Simulation summary

Crystal  Space group  Method  Incompressibility [GPa]
Ca2Pd2Ga  Fdd2, no. 43  r²SCAN  62
Y5HfN6  C2/m, no. 12  r²SCAN  186
LuWO4  P2/c  r2SCAN+rVV10  184
HfBi  Cmcm, no. 63  r²SCAN  94
Ni4Ir  I4/m  r²SCAN  239
LaY3S6  P2_1/m, no. 11  r²SCAN  75
AgMgGaTe3  Cm  r²SCAN  42
NdNi2Al3  P6/mmm  r²SCAN  117